amorphous SiO2 film surface with an areal OH density of 4.1/nm², reaction O-H* + Mo(C6H6)2 → O-Mo(C6H6)(C6H6·H)* at a full inhibitor layer of (dimethylamino)trimethylsilane (bound by SiMe3(NMe2) + H* → SiC3H9* + C2H7N; 2.8 per nm²), surface cell area 1.45 nm² by r²SCAN+rVV10 (remark: a spectator ligand has slipped on or left its metal; one patch of a glass that a learned potential made; the slab has a lower form) => r‡(H–C) for the reacting atoms 1.46 Å, r‡(Mo–O) for the reacting atoms 2.34 Å, r‡(O–H) for the reacting atoms 1.41 Å, r‡(Mo–C) for the reacting atoms 2.15 Å
a-Si3N4 slab terminated by NH2 (4.3 nm⁻²) and NH (4.3 nm⁻²), reaction N-H* + Ru(tmm)(CO)3 → N-Ru(CO)3(tmm·H)* (Ru(tmm)(CO)3 = tricarbonyl(trimethylenemethane)ruthenium) at a full inhibitor layer of acetylacetone (enol) (bound by Hacac + NH2* → C5H7O2* + NH3; 3.4 per nm²), less one molecule per cell,, surface cell area 1.16 nm² by r²SCAN+rVV10 (remark: one patch of a glass that a learned potential made; the slab has a lower form) => r‡(H–C) for the reacting atoms 1.46 Å, r‡(Ru–N) for the reacting atoms 2.35 Å, r‡(N–H) for the reacting atoms 1.25 Å, r‡(Ru–C) for the reacting atoms 3.23 Å
amorphous HfO2 film surface with an areal OH density of 6.7/nm², reaction O-H* + HfCp(OMe)3 → O-Hf(OMe)3* + CpH (HfCp(OMe)3 = (cyclopentadienyl)trimethoxohafnium) at a full inhibitor layer of bis(dimethylamino)dimethylsilane (bound by SiMe2(NMe2)2 + H* → SiC4H12N* + C2H7N; 1.7 per nm²), surface cell area 1.19 nm² by r²SCAN+rVV10 (remark: one patch of a glass that a learned potential made) => r‡(H–C) for the reacting atoms 1.47 Å, r‡(Hf–O) for the reacting atoms 2.19 Å, r‡(O–H) for the reacting atoms 1.22 Å, TS Hf–C distance (reacting, shortest of 5) 2.59 Å, r_TS(Hf–C), longest of 5 reacting contacts 3.92 Å